DFT results

- monoclinic AuAgSn$_2$(001) surface in P2$_1$/m, 14.1 Å thick film: vdW-DF (remark: doubtful: it includes the strain energy of another functional's geometry) E$_{surf}$ 0.5 J m⁻²